Q: What does r2SCAN meta-GGA give for Ca3Ta2O8 (#88)?
A: The rms vibrational amplitude of calcium along a single axis at T = 298 K is 0.084 Å, the rms vibrational amplitude of tantalum along a single axis at T = 298 K is 0.060 Å and the rms vibrational amplitude of oxygen along a single axis at T = 298 K is 0.086 Å.

Task: estimate the r2SCAN meta-GGA result for Sr2CuTe2F2 (#115).
Answer: rms vibrational amplitude of strontium along a single axis at T = 298 K 0.122 Å, rms vibrational amplitude of copper along a single axis at T = 298 K 0.127 Å, rms vibrational amplitude of tellurium along a single axis at T = 298 K 0.118 Å and rms vibrational amplitude of fluorine along a single axis at T = 298 K 0.122 Å

Q: What does r²SCAN+rVV10 give for SiAsTe3 (#148)?
A: The rms vibrational amplitude of silicon along a single axis at T = 298 K is 0.131 Å, the rms vibrational amplitude of arsenic along a single axis at T = 298 K is 0.155 Å and the rms vibrational amplitude of tellurium along a single axis at T = 298 K is 0.134 Å.

Task: estimate the r²SCAN+rVV10 result for MnTeSe4 (#12).
Answer: rms vibrational amplitude of manganese along a single axis at T = 298 K 0.108 Å, rms vibrational amplitude of tellurium along a single axis at T = 298 K 0.115 Å and rms vibrational amplitude of selenium along a single axis at T = 298 K 0.117 Å

Task: estimate the r2SCAN meta-GGA result for RuNbO4 (#109).
Answer: rms vibrational amplitude of ruthenium along a single axis at T = 298 K 0.053 Å, rms vibrational amplitude of niobium along a single axis at T = 298 K 0.065 Å and rms vibrational amplitude of oxygen along a single axis at T = 298 K 0.073 Å

Task: estimate the r2SCAN meta-GGA result for TbRhO3 (Pnma).
Answer: rms vibrational amplitude of terbium along a single axis at T = 298 K 0.066 Å, rms vibrational amplitude of rhodium along a single axis at T = 298 K 0.054 Å and rms vibrational amplitude of oxygen along a single axis at T = 298 K 0.077 Å

Q: What does r2SCAN meta-GGA give for EuPtSi (#198)?
A: The rms vibrational amplitude of europium along a single axis at T = 298 K is 0.099 Å, the rms vibrational amplitude of platinum along a single axis at T = 298 K is 0.088 Å and the rms vibrational amplitude of silicon along a single axis at T = 298 K is 0.094 Å.

Q: What does r2SCAN meta-GGA give for G-phase Hf6Co16Si7?
A: The rms vibrational amplitude of hafnium along a single axis at T = 298 K is 0.059 Å, the rms vibrational amplitude of cobalt along a single axis at T = 298 K is 0.058 Å and the rms vibrational amplitude of silicon along a single axis at T = 298 K is 0.062 Å.

Task: estimate the r²SCAN+rVV10 result for Sn3GeTe4 (R3m).
Answer: rms vibrational amplitude of tin along a single axis at T = 298 K 0.125 Å, rms vibrational amplitude of germanium along a single axis at T = 298 K 0.136 Å and rms vibrational amplitude of tellurium along a single axis at T = 298 K 0.113 Å

Task: estimate the r2SCAN meta-GGA result for Sr6CaHf(BO3)6 (R-3).
Answer: rms vibrational amplitude of strontium along a single axis at T = 298 K 0.091 Å, rms vibrational amplitude of calcium along a single axis at T = 298 K 0.083 Å, rms vibrational amplitude of hafnium along a single axis at T = 298 K 0.067 Å, rms vibrational amplitude of boron along a single axis at T = 298 K 0.081 Å and rms vibrational amplitude of oxygen along a single axis at T = 298 K 0.099 Å

Task: estimate the r2SCAN meta-GGA result for CaBiSbO6 (#163).
Answer: rms vibrational amplitude of calcium along a single axis at T = 298 K 0.085 Å, rms vibrational amplitude of bismuth along a single axis at T = 298 K 0.070 Å, rms vibrational amplitude of antimony along a single axis at T = 298 K 0.068 Å and rms vibrational amplitude of oxygen along a single axis at T = 298 K 0.088 Å

Q: What does r2SCAN meta-GGA give for Sr2Hf3O8 (C2/m)?
A: The rms vibrational amplitude of strontium along a single axis at T = 298 K is 0.080 Å, the rms vibrational amplitude of hafnium along a single axis at T = 298 K is 0.068 Å and the rms vibrational amplitude of oxygen along a single axis at T = 298 K is 0.082 Å.

Q: What does r²SCAN+rVV10 give for Rb6AlSb3 (#11)?
A: The rms vibrational amplitude of rubidium along a single axis at T = 298 K is 0.184 Å, the rms vibrational amplitude of aluminum along a single axis at T = 298 K is 0.134 Å and the rms vibrational amplitude of antimony along a single axis at T = 298 K is 0.152 Å.

Q: What does r²SCAN+U give for Ca6MoO8 (#139)?
A: The rms vibrational amplitude of calcium along a single axis at T = 298 K is 0.074 Å, the rms vibrational amplitude of molybdenum along a single axis at T = 298 K is 0.057 Å and the rms vibrational amplitude of oxygen along a single axis at T = 298 K is 0.075 Å.

Q: What does r²SCAN+U give for LiMnO(AsO4) (#2)?
A: The rms vibrational amplitude of lithium along a single axis at T = 298 K is 0.131 Å, the rms vibrational amplitude of manganese along a single axis at T = 298 K is 0.058 Å, the rms vibrational amplitude of arsenic along a single axis at T = 298 K is 0.060 Å and the rms vibrational amplitude of oxygen along a single axis at T = 298 K is 0.081 Å.

Q: What does r²SCAN+rVV10 give for spinel Tm2MgSe4?
A: The rms vibrational amplitude of thulium along a single axis at T = 298 K is 0.102 Å, the rms vibrational amplitude of magnesium along a single axis at T = 298 K is 0.109 Å and the rms vibrational amplitude of selenium along a single axis at T = 298 K is 0.101 Å.